## wurtzite AlN [P63mc], (11-20) surface, 7.8 Å film
PET-OMat-S (machine-learned potential) results
surface energy: 2.26 J/m2

## MgZnTe2 [P3m1], (11-20) surface, 6.7 Å film
DFT-PBE results
surface energy: 0.25 J/m2

## SrTe₂(001) [Pa3̄], 15.9 Å thick film
DFT-PBE results
surface energy: 0.22 J/m2

## In₂NP(100) [Pmn2₁], 5.7 Å thick film
PET-OMat-S+D3(BJ) (machine-learned potential) results
surface energy: 1.01 J/m2